{"formula": "Ag1 Au2 Zn4", "sg": "R-3m, #166", "xc": "PET-MAD-S 1.6 (machine-learned potential)", "shear modulus (Hill average) [GPa]": 19.25, "Young's modulus (Hill average) [GPa]": 53.84, "elastic constant C11 [GPa]": 129.9, "elastic constant C12 [GPa]": 86.37, "elastic constant C13 [GPa]": 65.49, "elastic constant C33 [GPa]": 110.2}